When KBa$_2$H$_2$I$_3$ (space group I4mm) is calculated with HSE06 hybrid DFT, the calculated least direct gap is 4.10 eV. We ran r2SCAN meta-GGA on Cr$_2$TcAlSi$_5$ (space group I4mm) and found that its density is 5.58 g/cm³, its energy above competing phases is 23 meV/atom and its cohesive energy is 4.84 eV/atom. We ran r2SCAN meta-GGA on Li$_2$PdF (space group R$\bar{3}$m) and found that its density is 5.26 g/cm³, its energy above competing phases is 56 meV/atom and its states at Fermi level is 0.12 per eV per atom. When Li$_2$TlBO$_3$ (space group Pmmn) is calculated with r2SCAN meta-GGA, the density-of-states mass of the electrons is 1.39 mₑ, the electron mass in the lightest direction is 0.23 mₑ, the electron mass in the heaviest direction is 2.49 mₑ, the electrons' distance to the next band at their edge is 0.00 eV, the density-of-states mass of the holes is 1.31 mₑ and the hole mass in the lightest direction is 0.33 mₑ. We ran DD-r2SCANH with spin-orbit coupling on cotunnite-type ZrO$_2$ and found that its excess of the least direct gap over the band gap by DD-r2SCANH is 0.00 eV. We ran r2SCAN meta-GGA on tetragonal NbO(PO$_4$) and found that its static permittivity is 11.1. When LiMgRh$_3$Zn (space group P$\bar{6}$) is calculated with r2SCAN meta-GGA, the net moment is 0.00 μB/atom. When SrSnP (space group P4/nmm) is calculated with r2SCAN+rVV10, the share of sunlight that a flat surface absorbs is 55 %, the plasmonic quality −ε1/ε2 at 633 nm is 0.00 and the reflectance at 633 nm is 40 %. We ran r2SCAN, averaged at 300 K on B$_2$SeS (space group P6$_3$mc) and found that its mean hole mass is 0.73 mₑ. We ran DFT (PBEsol) on SrYS$_2$ (space group R$\bar{3}$m) (wavelength: 633, thickness: 10) and found that its redness a* is 42, its yellowness b* is -1, its chroma C* is 42, its share of sunlight that a flat surface absorbs is 49 %, its transmittance of daylight through a film 10 nm thick is 90 % and its width of the hyperbolic range of photon energy is 0.00 eV. In experiments on RbBO2 (R-3c), the formation enthalpy is -971 kJ/mol (298 K). When RbBO$_2$ (space group Fd$\bar{3}$m) is calculated with r2SCAN meta-GGA, the energy of formation is -2.13 eV/atom. We ran r2SCAN meta-GGA on Sr7Ag2Al12O24 (space group R3m) and found that its calculated band gap is 2.45 eV.